Computed values

With DFT (PBEsol), we obtain for the m-zirconium dioxide(010) surface (d_slab = 7.8 Å) a surface energy σ of 2.46 J m⁻². In experiments on ZrO2 (monoclinic, P21/c), the mean surface energy is 1.9 J/m² (surface enthalpy, derived from calorimetric data).
Calculations on SnMoS4 (space group P-6m2) with DFT (LDA) yield a formation enthalpy of -0.54 eV per atom.
Calculations on a sheet of β-GaSe (space group P63/mmc) (1 layer) with HSE06@PBE yield a conduction band minimum below the vacuum level of 3.34 eV. As measured, GaSe (phase not stated) has an electron affinity of 3.35 eV.
Calculations on the In3P2Sb(100) surface (space group I-4m2) (d_slab = 4.3 Å) with DFT (PBEsol) yield a surface energy σ of 0.48 J m⁻².
With PET-OMat-S (machine-learned potential), we obtain for WCu5 (space group P6322) a GH of 46.22 GPa, a VRH Young's modulus of 126.8 GPa, an elastic modulus C11 of 254.0 GPa, an elastic modulus C12 of 140.5 GPa, an elastic modulus C13 of 108.7 GPa and an elastic modulus C33 of 252.8 GPa.
With DFT (LDA), we obtain for the zinc-blende cadmium sulphide(110) surface (space group F-43m) (d_slab = 12.4 Å) (remark: doubtful: it includes the strain energy of another functional's geometry) a surface energy σ of 0.52 J m⁻².
Calculations on a neutral Zr vacancy (3-fold site) in Zr2S3Te (space group P3m1) (24-atom cell, from the pure elements) with optB88-vdW (remark: doubtful: it includes the strain energy of another functional's geometry) yield a defect formation enthalpy ΔHf of 4.68 eV.
Calculations on Ta_Nb in NbSiC2 (space group P63mc) (1 of 8 replaced) with DFT (PBE) yield a density of states within about 0.4 eV of the Fermi energy of 0.373 states/eV per atom.
With DFT (PBE), we obtain for HfZrTiN3 (space group Imm2) a formation enthalpy of -1.67 eV per atom.
With rSCAN, we obtain for CsRbSb4S8 (space group P1) (remark: doubtful: it includes the strain energy of another functional's geometry) a formation enthalpy of -0.62 eV per atom.
With DFT (PBEsol), we obtain for Mg2SnSiN4 (space group Pc) a compression modulus of 148 GPa.
Calculations on a neutral Ge vacancy (site 4 of 7) in Ge7Si5 (space group P3m1) (48-atom cell, Ge-rich) with PET-OMat-S (machine-learned potential) yield a defect formation enthalpy ΔHf of 2.61 eV.
With PBE+D3(BJ), we obtain for InGaSeTe (space group R3m) a lattice parameter a of 4.043 angstrom, a unit-cell edge length c of 24.77 angstrom, a crystal density of 5.557 g cm⁻³, an avg. NN distance rNN of 2.635 angstrom and an average interlayer spacing of 8.255 angstrom.
With DFT (r2SCAN), we obtain for a (010)-oriented surface of scandium tantalate (ScTaO4) (space group P-1) (d_slab = 10.2 Å) a VBM depth below vacuum of 3.79 eV.
Calculations on MoNbS2Se2 (space group P3m1) with PBE+D3(BJ) yield a lattice parameter a of 3.286 angstrom and a unit-cell edge length c of 12.26 angstrom.
With DFT (PBE), we obtain for P_O in BiRuO3 (space group R3c) (16.7% P doping) a density of states within about 0.4 eV of the Fermi energy of 0.569 states/eV per atom.